SevenNet-l3i5 (machine-learned potential) run on tetragonal PtNi₂In [I-4m2, tetragonal] finished: E_form = -0.22 eV per atom
MACE-MPA-0 (machine-learned potential) run on rhombohedral Nb₄Mo₂Co₇ [R3m, rhombohedral], +1.2% biaxial strain in the (0001) plane finished: strain-induced change in total energy = 3.987 meV per atom, mean biaxial stress (tension positive) = 3.863 GPa
DFT (PBEsol) run on orthorhombic Cr₃Au₅ [Cmmm, orthorhombic] (remark: not the ground state) finished: DOS within ~0.2 eV of E_F = 0.786 states/eV per atom, near-E_F spin polarization = 45.27 %, maximum spin magnetic moment on a single atom = 3.575 μB
GFN1-xTB (tight binding) run on In5GaP6 [P3m1], -2% biaxial strain in the (0001) plane finished: cell volume per atom = 25.1 A^3/atom